Computed values

1. amorphous InGaZnO4 of low density (5.24 g/cm³), O atom (bonded to 2 In and 1 Ga at 1.87 to 2.13 Å), defect-free, quenched sample 2: r2SCAN meta-GGA (remark: such values missed their lab check; a learned potential made the glass) C_Q(¹⁷O) 5.34 MHz, quadrupolar asymmetry 0.32